[transition-state theory on r2SCAN+rVV10] W(110) (clean surface), reaction SiH(NMe2)3 → Si(NMe2)3* + H* (SiH(NMe2)3 = tris(dimethylamino)silane) at a full inhibitor layer of aniline (bound by aniline → C6H6N* + ½ H2; 2.0 per nm²), less one molecule per cell,, 1.48 nm² supercell, gas pressure 10 Pa (remark: not checked against measurements; from a constrained structure, not a true saddle; with estimated vibrations): log10 of the reverse rate constant in s⁻¹ (250 °C) = 10.0, log10 of the reaction probability per collision (250 °C) = 0.0
[transition-state theory on r2SCAN+rVV10] a-Al2O3 (7.2 OH/nm²), reaction OH* + AcOH → OAc* + H2O (AcOH = acetic acid), 1.11 nm² supercell, gas pressure 10 Pa (remark: this method missed its lab check on sticking probabilities; one patch of a glass that a learned potential made; the slab has a lower form; with estimated vibrations): log10 of the reverse rate constant in s⁻¹ (250 °C) = 11.6, log10 of the reaction probability per collision (250 °C) = 0.0
[transition-state theory on optB88-vdW//r2SCAN+rVV10] Ru(0001) (clean surface), reaction SiH3(NiPr2) → SiH2(NiPr2)* + H* (SiH3(NiPr2) = (diisopropylamino)silane) at a full inhibitor layer of butanethiol (bound by BuSH → C4H9S* + ½ H2; 5.7 per nm²), less one molecule per cell,, 1.57 nm² supercell, gas pressure 10 Pa (remark: not checked against measurements; from a constrained structure, not a true saddle; other bonds change too; the top may be a constrained point on the way into the layer; with estimated vibrations): log10 of the reverse rate constant in s⁻¹ (250 °C) = 1.5